First-principles data

DFT (PBEsol) predicts that silver atoms randomly occupying cobalt lattice sites in cubic CoSi<sub>2</sub> (space group Fm-3m) (2.9 defects per 100 lattice sites, i.e. 9% of the Co sublattice) has a density of 5.15 g cm⁻³ and a volume change relative to the perfect crystal with the same number of lattice sites (uncertainty at least 0.5 percentage points) of 2.6 %.
DFT (PBEsol) gives randomly placed Ru atoms on Mo sites in Mo (space group Im-3m) (3.0 per 100 lattice sites) a density of 10.5 g cm⁻³ and a volume change relative to the perfect crystal with the same number of lattice sites (uncertainty at least 0.5 percentage points) of -0.3 %.